Computed values

[r2SCAN on r2SCAN+rVV10 geometries] a free-standing (-111) film of 6 cation layers cut from monoclinic (P21/c) Hf0.5Zr0.5O2, Hf and Zr in alternate planes, bare, doped with 1 Ca for Hf and 1 O vacancy per 44 Å² cell, dopants in the middle layers (remark: not checked against measurements): Ca solution energy with rock-salt CaO as the Ca source and monoclinic HfO2 as the sink = 1.477 eV per Ca, size of the change in the vacuum-level discontinuity caused by doping = 0.12 eV
[PBEsol on r2SCAN+rVV10 geometries] M-phase (P21/c) HfO2 (001) film with 6 layers of metal ions and vacuum on both sides, p(2×1), clean surfaces, 1 Ca on Hf sites plus 1 O vacancy per 53 Å², dopants one cation layer below the surface (remark: not checked against measurements; includes a lasting rearrangement of the host; includes a move of the O vacancy to the surface): Ca solution energy with rock-salt CaO as the Ca source and monoclinic HfO2 as the sink = 0.714 eV per Ca, change in the vacuum level difference across the slab relative to the undoped slab (surface closer to the dopants minus surface farther away) = -0.25 eV